{"formula": "Mg(VO)2(PO4)2", "sg": "P21/c, no. 14", "xc": "r2SCAN+U", "average Bader volume of Mg [Å3]": 4.7, "average Bader volume of V [Å3]": 7.2, "average Bader volume of P [Å3]": 2.7, "average Bader volume of O [Å3]": 14.6}
{"formula": "Li2AgBr2Cl", "sg": "Cmc21", "xc": "r2SCAN+rVV10", "average Bader volume of Li [Å3]": 3.7, "average Bader volume of Ag [Å3]": 24.3, "average Bader volume of Br [Å3]": 41.4, "average Bader volume of Cl [Å3]": 32.8}
{"formula": "Ti2CrGe2", "sg": "P4/mbm, no. 127", "xc": "DFT (r2SCAN)", "average Bader volume of Ti [Å3]": 11.2, "average Bader volume of Cr [Å3]": 14.6, "average Bader volume of Ge [Å3]": 20.3}
{"formula": "Sr2Ru7B8", "sg": "P42/m", "xc": "DFT (r2SCAN)", "average Bader volume of Sr [Å3]": 16.7, "average Bader volume of Ru [Å3]": 16.1, "average Bader volume of B [Å3]": 8.0}
{"formula": "beta-USi2", "xc": "DFT (r2SCAN)", "average Bader volume of U [Å3]": 20.8, "average Bader volume of Si [Å3]": 17.5}
{"formula": "SrCaCdP2", "sg": "Cmc21, no. 36", "xc": "r2SCAN+rVV10", "average Bader volume of Sr [Å3]": 20.3, "average Bader volume of Ca [Å3]": 13.7, "average Bader volume of Cd [Å3]": 21.1, "average Bader volume of P [Å3]": 34.1}
{"formula": "Sr2IrC", "sg": "I-42d, no. 122", "xc": "DFT (r2SCAN)", "average Bader volume of Sr [Å3]": 27.9, "average Bader volume of Ir [Å3]": 42.3, "average Bader volume of C [Å3]": 15.1}
{"formula": "Au5Zn6Ga", "sg": "Cmmm, no. 65", "xc": "DFT (r2SCAN)", "average Bader volume of Au [Å3]": 20.2, "average Bader volume of Zn [Å3]": 11.8, "average Bader volume of Ga [Å3]": 16.0}
{"formula": "EuAmV2O8", "sg": "I-4m2, no. 119", "xc": "DFT (r2SCAN)", "average Bader volume of Eu [Å3]": 14.9, "average Bader volume of Am [Å3]": 16.4, "average Bader volume of V [Å3]": 7.5, "average Bader volume of O [Å3]": 15.4}
{"formula": "Sr5Ca", "sg": "Pmmn, no. 59", "xc": "DFT (r2SCAN)", "average Bader volume of Sr [Å3]": 49.4, "average Bader volume of Ca [Å3]": 79.5}
{"formula": "GdSbI6", "sg": "C2, no. 5", "xc": "r2SCAN+rVV10", "average Bader volume of Gd [Å3]": 18.2, "average Bader volume of Sb [Å3]": 22.8, "average Bader volume of I [Å3]": 49.3}
{"formula": "Na4RuN3", "sg": "Cc, no. 9", "xc": "DFT (r2SCAN)", "average Bader volume of Na [Å3]": 9.6, "average Bader volume of Ru [Å3]": 23.9, "average Bader volume of N [Å3]": 21.8}
{"formula": "C4H6N3NaO6", "sg": "P21/c", "xc": "r2SCAN+rVV10", "average Bader volume of Na [Å3]": 8.6, "average Bader volume of C [Å3]": 6.2, "average Bader volume of O [Å3]": 18.2, "average Bader volume of N [Å3]": 13.3, "average Bader volume of H [Å3]": 1.9}
{"formula": "BiInSeS2", "sg": "P21/m, no. 11", "xc": "r2SCAN+rVV10", "average Bader volume of Bi [Å3]": 22.9, "average Bader volume of In [Å3]": 16.0, "average Bader volume of Se [Å3]": 30.0, "average Bader volume of S [Å3]": 30.7}
{"formula": "Li3MnRuO6", "sg": "C2, no. 5", "xc": "r2SCAN+U", "average Bader volume of Li [Å3]": 3.0, "average Bader volume of Mn [Å3]": 6.6, "average Bader volume of Ru [Å3]": 9.8, "average Bader volume of O [Å3]": 13.2}
{"formula": "CuP2Se6", "sg": "C2/c", "xc": "r2SCAN+rVV10", "average Bader volume of Cu [Å3]": 14.6, "average Bader volume of P [Å3]": 15.2, "average Bader volume of Se [Å3]": 28.5}
{"formula": "Ba2PdH2S10O34", "sg": "P-1, no. 2", "xc": "DFT (r2SCAN)", "average Bader volume of Ba [Å3]": 24.0, "average Bader volume of Pd [Å3]": 18.5, "average Bader volume of H [Å3]": 1.2, "average Bader volume of S [Å3]": 3.9, "average Bader volume of O [Å3]": 16.4}
{"formula": "Ti2Co3Zn", "sg": "P4/mmm, no. 123", "xc": "DFT (r2SCAN)", "average Bader volume of Ti [Å3]": 9.5, "average Bader volume of Co [Å3]": 15.0, "average Bader volume of Zn [Å3]": 12.3}
{"formula": "Gd(SeO3)Cl", "sg": "Pnma, no. 62", "xc": "DFT (r2SCAN)", "average Bader volume of Gd [Å3]": 14.9, "average Bader volume of Se [Å3]": 16.7, "average Bader volume of Cl [Å3]": 34.3, "average Bader volume of O [Å3]": 16.4}
{"formula": "Au4Ga4Sn3", "sg": "Immm, no. 71", "xc": "DFT (r2SCAN)", "average Bader volume of Au [Å3]": 24.0, "average Bader volume of Ga [Å3]": 15.4, "average Bader volume of Sn [Å3]": 21.8}
{"formula": "RbMgTiF6", "sg": "Imma", "xc": "r2SCAN+U", "average Bader volume of Rb [Å3]": 30.2, "average Bader volume of Mg [Å3]": 4.4, "average Bader volume of Ti [Å3]": 8.0, "average Bader volume of F [Å3]": 15.7}
{"formula": "Cu3ZnW4O16", "sg": "P1, no. 1", "xc": "r2SCAN+U", "average Bader volume of Cu [Å3]": 9.1, "average Bader volume of Zn [Å3]": 8.8, "average Bader volume of W [Å3]": 8.8, "average Bader volume of O [Å3]": 12.2}
{"formula": "Ca5Ag4", "sg": "P21/c, no. 14", "xc": "DFT (r2SCAN)", "average Bader volume of Ca [Å3]": 16.6, "average Bader volume of Ag [Å3]": 42.2}
{"formula": "SrSbSe3", "sg": "P212121, no. 19", "xc": "r2SCAN+rVV10", "average Bader volume of Sr [Å3]": 18.8, "average Bader volume of Sb [Å3]": 24.3, "average Bader volume of Se [Å3]": 31.4}